Q: What does HSE give for a Si vacancy near the interface of Si2N2O on Si(001) (2.1 Å into the Si from interface 2, at a site bonded to 4 Si) (remark: one site in one model; this method missed its lab check)?
A: The A_iso(29Si) of the atom with the highest spin population, q = -1 is -529.7 MHz.